{"compound": "a free-standing (100) film of 6 cation layers cut from polar orthorhombic (Pca21) HfO2", "system": "polar axis c, 1×2 cell, bare, doped with 1 Al for Hf and 1 interstitial H per 51 Å² cell, dopants in the outermost cation layer", "method": "r2SCAN on r2SCAN+rVV10 geometries", "remark": "the same calculation in r2SCAN+rVV10 missed its lab check; the doped film is only metastable; the doped film is only metastable with the dopants in the middle", "dopant site energy relative to the mid-film position (negative = more stable) [eV per Al]": -1.640}
{"compound": "isolated slab with 6 metal-atom layers built from bulk P21/c ZrO2 in the (-111) orientation", "system": "bare, doped with 2 Al for Zr and 1 O vacancy per 44 Å² cell, dopants in the outermost cation layer", "method": "r2SCAN on r2SCAN+rVV10 geometries", "remark": "the same calculation in r2SCAN+rVV10 missed its lab check; the doped film is only metastable with the dopants in the middle", "dopant site energy relative to the mid-film position (negative = more stable) [eV per Al]": -0.614}